Calculated properties

Q: What does DFT-r2SCAN give for Rh3KO6 (#63) (remark: the magnetic order is undecided)?
A: The largest atomic moment is 0.12 μB, the magnetisation is 0.05 T, the size of the spin polarisation at Fermi level is 47 % and the lead of parallel spins over the best other order is 3 meV per magnetic atom.

Task: estimate the DFT-r2SCAN result for CaCu3Ti2Ta2O12 (Pn-3) (remark: the magnetic order is undecided).
Answer: largest atomic moment 0.30 μB, magnetisation 0.05 T, size of the spin polarisation at Fermi level 100 % and lead of parallel spins over the best other order 2 meV per magnetic atom

Task: estimate the r2SCAN+U result for schafarzikite-type NiSb2O4.
Answer: largest atomic moment 1.70 μB, magnetisation 0.00 T and lead of parallel spins over the best other order -6 meV per magnetic atom

Q: What does r2SCAN+rVV10 give for VAl2Te4 (#164)?
A: The largest atomic moment is 2.56 μB, the magnetisation is 0.00 T and the lead of parallel spins over the best other order is -6 meV per magnetic atom.

Q: What does DFT-r2SCAN give for Co2ReSc12Si2Sb (#71) (remark: the magnetic order is undecided)?
A: The largest atomic moment is 0.75 μB, the magnetisation is 0.00 T, the size of the spin polarisation at Fermi level is 0.00 % and the lead of parallel spins over the best other order is -1 meV per magnetic atom.

Task: estimate the DFT-r2SCAN result for Zn3Au4Cu4Pt20Ni11 (#65) (remark: the magnetic order is undecided).
Answer: largest atomic moment 1.10 μB, magnetisation 0.31 T, size of the spin polarisation at Fermi level 51 % and lead of parallel spins over the best other order 0.0 meV per magnetic atom

Q: What does DFT-r2SCAN give for Hf3NaN4 (#194)?
A: The largest atomic moment is 0.22 μB, the magnetisation is 0.00 T and the lead of parallel spins over the best other order is -41 meV per magnetic atom.

Q: What does DFT-r2SCAN give for RuNaK2O5 (#144)?
A: The largest atomic moment is 0.43 μB, the magnetisation is 0.00 T and the lead of parallel spins over the best other order is -3 meV per magnetic atom.

Task: estimate the DFT-r2SCAN result for Sn2Ni20VB6 (#225).
Answer: largest atomic moment 0.82 μB, magnetisation 0.04 T, size of the spin polarisation at Fermi level 37 % and lead of parallel spins over the best other order 8 meV per magnetic atom

Task: estimate the r2SCAN+rVV10 result for MnW6ReSe16 (Amm2) (remark: the magnetic order is undecided).
Answer: largest atomic moment 3.12 μB, magnetisation 0.05 T, size of the spin polarisation at Fermi level 99 % and lead of parallel spins over the best other order 0.0 meV per magnetic atom

Q: What does DFT-r2SCAN give for GeTa2V7S18 (P-3m1) (remark: the magnetic order is undecided)?
A: The largest atomic moment is 1.30 μB, the magnetisation is 0.14 T, the size of the spin polarisation at Fermi level is 95 % and the lead of parallel spins over the best other order is -8 meV per magnetic atom.

Q: What does r2SCAN+rVV10 give for In7CuCo2 (#139)?
A: The largest atomic moment is 1.26 μB, the magnetisation is 0.00 T, the size of the spin polarisation at Fermi level is 0.00 % and the lead of parallel spins over the best other order is -29 meV per magnetic atom.

Q: What does DFT-r2SCAN give for Ni16V2Ta4Ge7 (#139)?
A: The largest atomic moment is 1.97 μB, the magnetisation is 0.00 T, the size of the spin polarisation at Fermi level is 0.00 % and the lead of parallel spins over the best other order is -11.2 meV per magnetic atom.

Task: estimate the DFT-r2SCAN result for Nb2InZnBa4O12 (#123).
Answer: largest atomic moment 0.13 μB, magnetisation 0.04 T, size of the spin polarisation at Fermi level 82 % and lead of parallel spins over the best other order 24 meV per magnetic atom

Task: estimate the DFT-r2SCAN result for CmZnPO (#166).
Answer: largest atomic moment 6.35 μB, magnetisation 0.00 T and lead of parallel spins over the best other order -27 meV per magnetic atom

Task: estimate the r2SCAN+D4 result for LiB26N26 (#2) (remark: the magnetic order is undecided).
Answer: largest atomic moment 0.08 μB and magnetisation 0.03 T